At the r2SCAN on r2SCAN+rVV10 geometries level, one triplet O2 molecule in densified amorphous SiO2 (at one cell's bottleneck, in a ring of 10 Si and 10 O atoms, centred 1.96 Å from the nearest atom of the undisturbed glass, closest contact O to O 2.38 Å) (remark: not checked against measurements; the glass is a bond-switching model; the search can miss sites where the gas takes an electron or reacts) shows a permeation barrier (highest point on the lowest-barrier path through the glass, relative to the free gas) of 1.21 eV and a percolation barrier for diffusion through the glass, measured from the deepest site of 1.27 eV. According to r2SCAN on r2SCAN+rVV10 geometries, one triplet O2 molecule in porous OSG (SiCOH) with CH3/Si = 2/3 (Si27C18O45H54 cell) (at one supercell's bottleneck, with a closest O–H contact of 2.84 Å and its centre 3 Å from the nearest atom of the empty host) (remark: not checked against measurements; the glass is a bond-switching model; the search can miss sites where the gas takes an electron or reacts; a lower path may be missing; the top is approximate, as no saddle converged) has a permeation barrier (highest point on the lowest-barrier path through the glass, relative to the free gas) of -0.04 eV and a percolation barrier for diffusion through the glass, measured from the deepest site of 0.01 eV.